Calculated properties

crystal, case, functional, remark, dTS(H–N) of the bond formed in the reaction [Å], dTS(Ta–N) of the bond formed in the reaction [Å], dTS(N–H) of the bond cleaved in the reaction [Å], dTS(Ta–N) of the bond cleaved in the reaction [Å], lower bound on the imaginary frequency of the transition state [1/cm], ZPE correction to ETS (reference: separated reactants) [eV]
amorphous Si₃N₄ with 4.3 NH₂ and 4.3 NH per 100 Å² of surface, "reaction N-H* + Ta(NMe2)5 → N-Ta(NMe2)4* + HNMe2 (Ta(NMe2)5 = pentakis(dimethylamido)tantalum), simulation cell cross-section 1.16 nm²", r2SCAN+rVV10, one patch of a glass that a learned potential made; the slab has a lower form, 1.35, 2.55, 1.27, 2.25, 1130, -0.02